Simulation summary

Zr2VMo2 (R-3m), on the lattice of Ti2VMo2 | HSE | calculated band gap 0.00 eV
rhombohedral CaTiN2 (R-3m), at the lattice parameters of CaHfN2 | HSE | calculated band gap 1.04 eV
hexagonal WHfMo2S8 (P-6m2) | r2SCAN+D3(BJ) | calculated band gap 0.00 eV
tetragonal SnSe2 (I-42d) | HSE | calculated band gap 2.19 eV; vs experiment: SnSe2 (phase not stated): band gap 1.0 eV (single crystal, indirect)
BaCaCdTe3 (Cmcm) | HSE | calculated band gap 2.24 eV
GeRu2O6 (P-31m) | HSEsol | calculated band gap 0.00 eV
orthorhombic CaMgSeS (Amm2) | DD-r2SCANH | calculated band gap 4.47 eV
double perovskite K2LiScF6 | r2SCANh | calculated band gap 8.84 eV